DFT results

| crystal | symmetry | system | theory | result | experiment |
|---|---|---|---|---|---|
| Heusler MnCo2Sn | - | +2.25% shear, axes [110] and [001] | HSE06 | density of states within about 0.2 eV of the Fermi level 0.573 states/eV per atom; spin polarisation near the Fermi level -61.07 %; largest spin moment on one atom 4.088 μB | unstrained MnCo2Sn (L2_1, Fm-3m): ordered moment = 3.6 μB (for Mn) |
| calcium gold carbide (CaAuC2) | Amm2 | - | r2SCAN+rVV10 | density of states within about 0.2 eV of the Fermi level 0.255 states/eV per atom; mean Fermi velocity 5.260 10⁵ m/s | - |